r²SCAN+rVV10 predicts that one triplet O2 molecule in vitreous Si2N2O (at one cell's bottleneck, in a ring of 6 Si, 5 N and 1 O atoms, centred 1.85 Å from the nearest atom of the undisturbed glass, closest contact O to N 2.36 Å) (remark: a learned potential made the glass; the search can miss sites where the gas takes an electron or reacts; for the intact gas, which may also react with the glass) has a hop length of 4.2 Å, a maximum displacement of any glass atom between the initial and final states of the hop of 0.3 Å, a ΔE‡ for that one hop from the shallower to the deeper site (coarser settings) of 0.40 eV and an energy barrier for that single jump from its lower-energy side at coarser settings of 2.46 eV.
r²SCAN+rVV10 gives one Kr atom in vitreous Al2O3 (at the bottleneck of one simulation cell, centered 1.73 Å from the nearest atom of the unperturbed glass, shortest guest–host contact Kr···O 2.57 Å) (remark: a learned potential made the glass; bonds of the glass change; the gas only turns or shifts at the saddle; one of the path's saddles is unconfirmed, so the barrier may be too low; a lower path may be missing) a hop length of 0.6 Å, a maximum displacement of any glass atom between the initial and final states of the hop of 2.2 Å, a ΔE‡ for that one hop from the shallower to the deeper site (coarser settings) of 1.98 eV and an energy barrier for that single jump from its lower-energy side at coarser settings of 2.38 eV.
r²SCAN+rVV10 predicts that one triplet O2 molecule in vitreous SiO2 (one supercell's bottleneck, ring window of 7 Si + 7 O atoms, centered 2.25 Å from the nearest atom of the guest-free host, minimum contact distance d(O–O) = 2.52 Å) (remark: a learned potential made the glass; the search can miss sites where the gas takes an electron or reacts) has a hop length of 4.7 Å, a maximum displacement of any glass atom between the initial and final states of the hop of 0.1 Å, a ΔE‡ for that one hop from the shallower to the deeper site (coarser settings) of 0.55 eV and an energy barrier for that single jump from its lower-energy side at coarser settings of 0.74 eV.
r²SCAN+rVV10 gives one He atom in a-SiBCN containing 8 at.% H (Si28B24N54C8H10 cell) (at the bottleneck in one glass model, encircled by 4 Si, 5 B and 9 N atoms, centred 1.82 Å from the closest atom of the undistorted host, tightest contact 1.91 Å from guest He to host H) (remark: the glass is a bond-switching model) a hop length of 3.6 Å, a maximum displacement of any glass atom between the initial and final states of the hop of 0.0 Å, a ΔE‡ for that one hop from the shallower to the deeper site (coarser settings) of 0.01 eV and an energy barrier for that single jump from its lower-energy side at coarser settings of 0.14 eV.
r²SCAN+rVV10 predicts that one Ar atom in organosilicate glass (SiCOH) with one methyl group to each Si (modelled as Si22C22O33H66) (at one cell's bottleneck, centred 2.17 Å from the nearest atom of the undisturbed glass, closest contact Ar to H 2.64 Å) (remark: the glass is a bond-switching model) has a hop length of 4.7 Å, a maximum displacement of any glass atom between the initial and final states of the hop of 2.2 Å, a ΔE‡ for that one hop from the shallower to the deeper site (coarser settings) of 0.20 eV and an energy barrier for that single jump from its lower-energy side at coarser settings of 0.48 eV.
r²SCAN+rVV10 predicts that one H2O molecule in borophosphosilicate glass with three B and two P to 14 Si (modelled as Si28B6P4O75) (at one cell's bottleneck, in a ring of 6 Si, 1 B, 1 P and 8 O atoms, centred 2.13 Å from the nearest atom of the undisturbed glass, closest contact H to O 1.77 Å) (remark: the glass is a bond-switching model; a lower path may be missing) has a hop length of 2.3 Å, a maximum displacement of any glass atom between the initial and final states of the hop of 0.6 Å, a ΔE‡ for that one hop from the shallower to the deeper site (coarser settings) of 0.07 eV and an energy barrier for that single jump from its lower-energy side at coarser settings of 0.48 eV.
r²SCAN+rVV10 predicts that one Ar atom in vitreous Nb2O5 (at one cell's limiting aperture, a ring window of 6 Nb and 6 O atoms, centered 2.04 Å from the closest atom of the undeformed glass, nearest contact Ar–O 2.71 Å) (remark: a learned potential made the glass; bonds of the glass change) has a hop length of 6.9 Å, a maximum displacement of any glass atom between the initial and final states of the hop of 0.6 Å, a ΔE‡ for that one hop from the shallower to the deeper site (coarser settings) of 0.91 eV and an energy barrier for that single jump from its lower-energy side at coarser settings of 1.01 eV.
r²SCAN+rVV10 gives one Kr atom in hydrogenated amorphous silicon nitride (SiN:H) with 20% H (modelled as Si44N62H26) (at one cell's bottleneck, in a ring of 6 Si and 6 N atoms, centred 0.92 Å from the nearest atom of the undisturbed glass, closest contact Kr to H 2.26 Å) (remark: the glass is a bond-switching model) a hop length of 5.6 Å, a maximum displacement of any glass atom between the initial and final states of the hop of 1.4 Å, a ΔE‡ for that one hop from the shallower to the deeper site (coarser settings) of 2.19 eV and an energy barrier for that single jump from its lower-energy side at coarser settings of 4.23 eV.
r²SCAN+rVV10 gives one N2 molecule in hydrogen-free a-SiOC containing 9 at.% carbon (Si42C10O64 cell) (at one supercell's bottleneck, ringed by 10 Si, 1 C and 9 O atoms and centred 2.35 Å from the nearest atom of the empty host, with a closest N–O contact of 2.56 Å) (remark: the glass is a bond-switching model; for the intact gas, which may also react with the glass) a hop length of 6.2 Å, a maximum displacement of any glass atom between the initial and final states of the hop of 0.1 Å, a ΔE‡ for that one hop from the shallower to the deeper site (coarser settings) of 0.93 eV and an energy barrier for that single jump from its lower-energy side at coarser settings of 0.94 eV.
r²SCAN+rVV10 gives one Xe atom in a-SiOCN containing 11 at.% H (Si40O40N18C10H14 cell) (at the bottleneck in one glass model, encircled by 9 Si, 6 N and 3 O atoms, centred 1.75 Å from the closest atom of the undistorted host, tightest contact 2.48 Å from guest Xe to host H) (remark: the glass is a bond-switching model) a hop length of 5.5 Å, a maximum displacement of any glass atom between the initial and final states of the hop of 0.4 Å, a ΔE‡ for that one hop from the shallower to the deeper site (coarser settings) of 1.66 eV and an energy barrier for that single jump from its lower-energy side at coarser settings of 2.79 eV.
r²SCAN+rVV10 predicts that one Ne atom in vitreous Si4O5N2 (at one supercell's bottleneck, ringed by 6 Si, 1 N and 5 O atoms and centred 2.07 Å from the nearest atom of the empty host, with a closest Ne–O contact of 2.35 Å) (remark: a learned potential made the glass) has a hop length of 4.9 Å, a maximum displacement of any glass atom between the initial and final states of the hop of 0.0 Å, a ΔE‡ for that one hop from the shallower to the deeper site (coarser settings) of 0.73 eV and an energy barrier for that single jump from its lower-energy side at coarser settings of 0.76 eV.
r²SCAN+rVV10 gives one N2 molecule in porous OSG (SiCOH) with CH3/Si = 2/3 (Si27C18O45H54 cell) (at the bottleneck of one simulation cell, centered 2.56 Å from the nearest atom of the unperturbed glass, shortest guest–host contact N···H 2.81 Å) (remark: the glass is a bond-switching model; a lower path may be missing; the top is approximate, as no saddle converged) a hop length of 6.8 Å, a maximum displacement of any glass atom between the initial and final states of the hop of 0.1 Å, a ΔE‡ for that one hop from the shallower to the deeper site (coarser settings) of 0.02 eV and an energy barrier for that single jump from its lower-energy side at coarser settings of 0.11 eV.
r²SCAN+rVV10 gives one CH4 molecule in amorphous SiCN:H dielectric whose H atomic fraction is 39% (represented by Si36N22C28H54) (bottleneck geometry for a single cell: centre to nearest atom of the empty glass 1.97 Å, shortest guest–glass separation H···H 1.91 Å) (remark: the glass is a bond-switching model; one of the path's saddles is unconfirmed, so the barrier may be too low) a hop length of 3.4 Å, a maximum displacement of any glass atom between the initial and final states of the hop of 1.7 Å, a ΔE‡ for that one hop from the shallower to the deeper site (coarser settings) of 0.36 eV and an energy barrier for that single jump from its lower-energy side at coarser settings of 0.40 eV.
r²SCAN+rVV10 gives one H2O molecule in vitreous TiO2 (at one cell's limiting aperture, a ring window of 5 Ti and 5 O atoms, centered 1.4 Å from the closest atom of the undeformed glass, nearest contact H–O 1.41 Å) (remark: a learned potential made the glass; bonds of the glass change; for the intact gas, which may also react with the glass) a hop length of 2.5 Å, a maximum displacement of any glass atom between the initial and final states of the hop of 1.0 Å, a ΔE‡ for that one hop from the shallower to the deeper site (coarser settings) of 0.14 eV and an energy barrier for that single jump from its lower-energy side at coarser settings of 1.03 eV.
r²SCAN+rVV10 predicts that one Ar atom in vitreous GeS2 (at the bottleneck of one simulation cell, centered 2.53 Å from the nearest atom of the unperturbed glass, shortest guest–host contact Ar···S 3.02 Å) (remark: a learned potential made the glass; the top is approximate, as no saddle converged) has a hop length of 4.4 Å, a maximum displacement of any glass atom between the initial and final states of the hop of 1.0 Å, a ΔE‡ for that one hop from the shallower to the deeper site (coarser settings) of 0.22 eV and an energy barrier for that single jump from its lower-energy side at coarser settings of 0.35 eV.
r²SCAN+rVV10 predicts that one H2O molecule in amorphous Si40O70 (SiOₓ, x = 1.75) (at one cell's limiting aperture, a ring window of 7 Si and 6 O atoms, centered 2.37 Å from the closest atom of the undeformed glass, nearest contact H–O 1.94 Å) (remark: the glass is a bond-switching model) has a hop length of 3.1 Å, a maximum displacement of any glass atom between the initial and final states of the hop of 0.3 Å, a ΔE‡ for that one hop from the shallower to the deeper site (coarser settings) of 0.18 eV and an energy barrier for that single jump from its lower-energy side at coarser settings of 0.43 eV.
r²SCAN+rVV10 gives one triplet O2 molecule in methyl-terminated OSG (SiCOH) with Me/Si ≈ 0.33 (Si30C10O55H30 cell) (at the bottleneck of one simulation cell, centered 1.77 Å from the nearest atom of the unperturbed glass, shortest guest–host contact O···H 2.37 Å) (remark: the glass is a bond-switching model; the search can miss sites where the gas takes an electron or reacts) a hop length of 5.2 Å, a maximum displacement of any glass atom between the initial and final states of the hop of 0.7 Å, a ΔE‡ for that one hop from the shallower to the deeper site (coarser settings) of 0.28 eV and an energy barrier for that single jump from its lower-energy side at coarser settings of 0.34 eV.
r²SCAN+rVV10 gives one NH3 molecule in hydrogen-containing amorphous carbon (36 at.% H, cell formula C96H54) (at the bottleneck of one cell, 17-membered C ring, centered 1.54 Å from the nearest atom of the unperturbed glass, shortest contact H–H 1.67 Å) (remark: the glass is a bond-switching model; for the intact gas, which may also react with the glass) a hop length of 4.8 Å, a maximum displacement of any glass atom between the initial and final states of the hop of 0.9 Å, a ΔE‡ for that one hop from the shallower to the deeper site (coarser settings) of 1.29 eV and an energy barrier for that single jump from its lower-energy side at coarser settings of 1.60 eV.
r²SCAN+rVV10 gives one N2 molecule in amorphous Al2SiO5 (at one cell's bottleneck, in a ring of 2 Al, 3 Si and 5 O atoms, centred 1.59 Å from the nearest atom of the undisturbed glass, closest contact N to Al 2.05 Å) (remark: a learned potential made the glass) a hop length of 4.9 Å, a maximum displacement of any glass atom between the initial and final states of the hop of 0.7 Å, a ΔE‡ for that one hop from the shallower to the deeper site (coarser settings) of 2.43 eV and an energy barrier for that single jump from its lower-energy side at coarser settings of 2.61 eV.
r²SCAN+rVV10 gives one N2 molecule in amorphous hydrogenated silicon with 10 at.% hydrogen content (simulated as H12Si108) (at the diffusion bottleneck of one model cell, within a ring of 11 silicon atoms, centred 1.91 Å from the nearest atom of the undistorted glass, with a closest contact of 2.22 Å between N and H) (remark: a learned potential made the glass; bonds of the glass change; for the intact gas, which may also react with the glass; the gas is partly an ion, which semilocal DFT favours) a hop length of 7.1 Å, a maximum displacement of any glass atom between the initial and final states of the hop of 1.9 Å, a ΔE‡ for that one hop from the shallower to the deeper site (coarser settings) of 0.90 eV and an energy barrier for that single jump from its lower-energy side at coarser settings of 4.01 eV.
r²SCAN+rVV10 predicts that one NH3 molecule in phosphosilicate glass with one P to eight Si (modelled as Si32P4O74) (at one cell's bottleneck, in a ring of 8 Si and 8 O atoms, centred 1.89 Å from the nearest atom of the undisturbed glass, closest contact H to O 1.95 Å) (remark: the glass is a bond-switching model; a lower path may be missing) has a hop length of 2.3 Å, a maximum displacement of any glass atom between the initial and final states of the hop of 1.1 Å, a ΔE‡ for that one hop from the shallower to the deeper site (coarser settings) of 0.40 eV and an energy barrier for that single jump from its lower-energy side at coarser settings of 1.30 eV.
r²SCAN+rVV10 predicts that one H2 molecule in vitreous Ga2O3 (at one cell's limiting aperture, a ring window of 5 Ga and 5 O atoms, centered 1.68 Å from the closest atom of the undeformed glass, nearest contact H–O 1.93 Å) (remark: a learned potential made the glass; bonds of the glass change; for the intact gas, which may also react with the glass) has a hop length of 2.6 Å, a maximum displacement of any glass atom between the initial and final states of the hop of 0.9 Å, a ΔE‡ for that one hop from the shallower to the deeper site (coarser settings) of 0.18 eV and an energy barrier for that single jump from its lower-energy side at coarser settings of 0.73 eV.
r²SCAN+rVV10 predicts that one Ne atom in amorphous SiCN:H dielectric whose H atomic fraction is 21% (represented by Si46N32C26H28) (at the bottleneck in one glass model, encircled by 8 Si, 4 C and 4 N atoms, centred 1.64 Å from the closest atom of the undistorted host, tightest contact 1.97 Å from guest Ne to host H) (remark: the glass is a bond-switching model; the top is approximate, as no saddle converged) has a hop length of 6.0 Å, a maximum displacement of any glass atom between the initial and final states of the hop of 0.2 Å, a ΔE‡ for that one hop from the shallower to the deeper site (coarser settings) of 0.30 eV and an energy barrier for that single jump from its lower-energy side at coarser settings of 0.88 eV.
r²SCAN+rVV10 gives one NO molecule in amorphous SiC:H with a hydrogen content of 42 at.% (simulation cell Si40C44H60) (at the bottleneck of one simulation cell, centered 1.54 Å from the nearest atom of the unperturbed glass, shortest guest–host contact O···H 1.98 Å) (remark: the glass is a bond-switching model; the search can miss sites where the gas takes an electron or reacts; for the intact gas, which may also react with the glass) a hop length of 3.0 Å, a maximum displacement of any glass atom between the initial and final states of the hop of 0.7 Å, a ΔE‡ for that one hop from the shallower to the deeper site (coarser settings) of 0.03 eV and an energy barrier for that single jump from its lower-energy side at coarser settings of 1.59 eV.
r²SCAN+rVV10 predicts that one Xe atom in OH-containing amorphous SiO2 (OH/Si molar ratio 1/6, cell composition Si36O75H6) (bottleneck site of one supercell, within a ring formed by 9 Si and 9 O atoms, centred 0.57 Å from the closest atom of the undistorted network, shortest contact Xe···H = 2.67 Å) (remark: the glass is a bond-switching model) has a hop length of 6.5 Å, a maximum displacement of any glass atom between the initial and final states of the hop of 1.1 Å, a ΔE‡ for that one hop from the shallower to the deeper site (coarser settings) of 2.58 eV and an energy barrier for that single jump from its lower-energy side at coarser settings of 2.83 eV.
r²SCAN+rVV10 gives one Xe atom in sp²-hybridized amorphous BN (at one cell's limiting aperture, a ring window of 7 B and 7 N atoms, centered 0.94 Å from the closest atom of the undeformed glass, nearest contact Xe–N 2.58 Å) (remark: the glass is a bond-switching model; bonds of the glass change) a hop length of 7.0 Å, a maximum displacement of any glass atom between the initial and final states of the hop of 0.3 Å, a ΔE‡ for that one hop from the shallower to the deeper site (coarser settings) of 3.62 eV and an energy barrier for that single jump from its lower-energy side at coarser settings of 5.22 eV.
r²SCAN+rVV10 predicts that one Kr atom in fluorosilicate glass (SiOF) with 7% F (modelled as Si36F8O68) (at one cell's bottleneck, centred 2.34 Å from the nearest atom of the undisturbed glass, closest contact Kr to F 2.87 Å) (remark: the glass is a bond-switching model) has a hop length of 5.4 Å, a maximum displacement of any glass atom between the initial and final states of the hop of 0.8 Å, a ΔE‡ for that one hop from the shallower to the deeper site (coarser settings) of 0.32 eV and an energy barrier for that single jump from its lower-energy side at coarser settings of 0.34 eV.
r²SCAN+rVV10 predicts that one H2 molecule in vitreous Si3N4 (at one cell's limiting aperture, a ring window of 4 Si and 4 N atoms, centered 1.65 Å from the closest atom of the undeformed glass, nearest contact H–N 1.89 Å) (remark: a learned potential made the glass; for the intact gas, which may also react with the glass) has a hop length of 4.2 Å, a maximum displacement of any glass atom between the initial and final states of the hop of 0.2 Å, a ΔE‡ for that one hop from the shallower to the deeper site (coarser settings) of 0.48 eV and an energy barrier for that single jump from its lower-energy side at coarser settings of 2.53 eV.
r²SCAN+rVV10 gives one Ar atom in vitreous Ta2O5 (at one cell's limiting aperture, a ring window of 5 Ta and 5 O atoms, centered 1.99 Å from the closest atom of the undeformed glass, nearest contact Ar–O 2.47 Å) (remark: a learned potential made the glass; bonds of the glass change) a hop length of 2.9 Å, a maximum displacement of any glass atom between the initial and final states of the hop of 1.3 Å, a ΔE‡ for that one hop from the shallower to the deeper site (coarser settings) of 0.43 eV and an energy barrier for that single jump from its lower-energy side at coarser settings of 2.21 eV.
r²SCAN+rVV10 predicts that one Ne atom in vitreous HfO2 (at one cell's limiting aperture, a ring window of 5 Hf and 5 O atoms, centered 0.82 Å from the closest atom of the undeformed glass, nearest contact Ne–O 2.18 Å) (remark: a learned potential made the glass; bonds of the glass change) has a hop length of 3.5 Å, a maximum displacement of any glass atom between the initial and final states of the hop of 0.6 Å, a ΔE‡ for that one hop from the shallower to the deeper site (coarser settings) of 0.67 eV and an energy barrier for that single jump from its lower-energy side at coarser settings of 0.78 eV.
r²SCAN+rVV10 predicts that one Kr atom in CH2-bridged OSG (SiCOH) with CH2 at 25% of the bridging sites (modeled as Si32C16O48H32) (at the bottleneck in one glass model, encircled by 8 Si, 3 C and 5 O atoms, centred 1.83 Å from the closest atom of the undistorted host, tightest contact 2.37 Å from guest Kr to host H) (remark: the glass is a bond-switching model) has a hop length of 8.7 Å, a maximum displacement of any glass atom between the initial and final states of the hop of 0.6 Å, a ΔE‡ for that one hop from the shallower to the deeper site (coarser settings) of 1.07 eV and an energy barrier for that single jump from its lower-energy side at coarser settings of 1.14 eV.